First-principles data

| Compound | Space group | Theory | Result |
|---|---|---|---|
| LaRu2SiAs | I4mm | HISS+SOC | electronic DOS in a window of about ±0.2 eV centered on the Fermi energy 0.310 states/eV per atom |
| Ba4MgZn3Ge4 | I-42m | r2SCAN meta-GGA | cell volume per atom 26.9 Å³/atom |